{"compound": "Pt on W's site in free-standing monolayer 2H-WSe2", "method": "HSE06", "remark": "such sites, shapes and spins missed their lab check", "distance from the Pt atom to its nearest neighbour, Se (charge -1) [Å]": 2.43, "Bader charge of the Pt atom (charge -1) [e]": -0.08, "net spin moment (charge -2) [μB]": 0.0, "distance from the Pt atom to its nearest neighbour, Se (charge -2) [Å]": 2.42, "Bader charge of the Pt atom (charge -2) [e]": -0.08}